DFT results

Co2Mn2PbSnZr2 (Pmn2_1), 2 + 2 superlattice by HSE06 → largest spin moment on one atom 3.897 μB
CsI6KRu (F-43m), 1 + 1 superlattice by HSE12s (remark: doubtful: the run may have ended in a false, metastable or unconverged electronic or spin state) → largest spin moment on one atom 1.591 μB